HISS run on Si vacancy with added H near the interface of nitrided SiO2 on 4H-SiC(11-20), 2.2 Å into the 4H-SiC from interface 1 (remark: one site in one model; the defect moves or rebonds away from this site; includes a wider rearrangement of the stack; a broken-symmetry spin state; not checked against measurements) finished: passivation energy (negative if exothermic) relative to molecular H2, for EF at the 4H-SiC mid-gap = -1.44 eV
r2SCAN meta-GGA run on an O vacancy with added H near the interface of SiO2 on Si(001), 1.1 Å into the amorphous SiO2 from interface 1 (remark: one site in one model; not checked against measurements) finished: reaction energy ΔE for passivation with a reservoir of H2 molecules (Fermi level in the middle of the silicon band gap, negative when exothermic) = 0.60 eV
HISS run on an O vacancy with added H near the interface of SiO2 on GaN(1-100), 0.7 Å into the amorphous SiO2 from interface 1 (remark: one site in one model; not checked against measurements) finished: passivation reaction energy relative to H2 molecules, with the Fermi level at GaN midgap (negative if exothermic) = -0.93 eV